First-principles data

crystal & space group & case & functional & remark & result \\
\hline
RuAl & Pm-3m & dissolved Ir, rich limits set by the pure elements or spontaneous vacancies, ignoring other compounds & RPBE on r2SCAN geometries & the same calculation in r2SCAN missed its lab check & activation energy for Ru-vacancy-mediated diffusion at equilibrium under Ru-rich conditions, referenced to the most stable site 3.98 eV; equilibrium activation energy Q for diffusion via Ru vacancies in the Al-rich limit, measured from its lowest-energy site 2.72 eV \\
Ru2Al3 & I4/mmm & dissolved Hf, rich limits set by the pure elements or spontaneous vacancies, ignoring other compounds & RPBE on r2SCAN geometries & the same calculation in r2SCAN missed its lab check; this route is in doubt & activation energy for Ru-vacancy-mediated diffusion at equilibrium under Ru-rich conditions, referenced to the most stable site 7.79 eV; equilibrium activation energy Q for diffusion via Al vacancies in the Ru-rich limit, measured from its lowest-energy site 3.06 eV; equilibrium activation energy Q for diffusion via Ru vacancies in the Al-rich limit, measured from its lowest-energy site 3.30 eV; activation energy for Al-vacancy-mediated diffusion at equilibrium under Al-rich conditions, referenced to the most stable site 4.18 eV \\
ruthenium monosilicide (RuSi) & Pm$\bar{3}$m, cubic & Co impurity, chemical potentials bounded by the elemental phases or spontaneous vacancy formation, competing compounds not considered & PBEsol on r2SCAN geometries & the same calculation in r2SCAN missed its lab check; a structure wasn't relaxed in its final electronic state; this route is in doubt & activation energy for Ru-vacancy-mediated diffusion at equilibrium under Ru-rich conditions, referenced to the most stable site 5.11 eV; equilibrium activation energy Q for diffusion via Ru vacancies in the Si-rich limit, measured from its lowest-energy site 4.19 eV \\